Calculated properties

Co3(SeO4)(OH)5 (Cm) by r2SCAN+U -> ρ 3.90 g/cm³
Hf3Ru5B2 (P4/mbm), ISPIN = 1 by DFT (r2SCAN) -> ρ 12.70 g/cm³, E_coh 7.03 eV atom⁻¹, density of states at the Fermi level 0.59 per eV per atom
PrFe2Si2 (I4/mmm) by DFT (r2SCAN) -> ρ 6.12 g/cm³, decomposition energy (negative if stable) 9 meV per atom, density of states at the Fermi level 0.30 per eV per atom
CaHo2S4 (Pnma) by r2SCANh -> ρ 5.06 g/cm³, decomposition energy (negative if stable) -11 meV per atom [experiment: density 5.1 g/cm³ (orthorhombic)]
CuPtO2 (Pmmm) by DFT (PBE) -> ρ 9.80 g/cm³, E_coh 4.29 eV atom⁻¹, density of states at the Fermi level 0.44 per eV per atom
Ni2Al2Si (P-3m1) by DFT (r2SCAN) -> ρ 5.11 g/cm³, decomposition energy (negative if stable) 54 meV per atom, E_coh 4.78 eV atom⁻¹, density of states at the Fermi level 0.31 per eV per atom
NaV2F6 (P-31m) by r2SCAN+rVV10 -> ρ 3.51 g/cm³, decomposition energy (negative if stable) 27 meV per atom, E_coh 5.00 eV atom⁻¹, density of states at the Fermi level 0.65 per eV per atom
TiAsS (Immm) by r2SCAN+rVV10 -> ρ 5.15 g/cm³, decomposition energy (negative if stable) 44 meV per atom, E_coh 4.81 eV atom⁻¹, density of states at the Fermi level 0.15 per eV per atom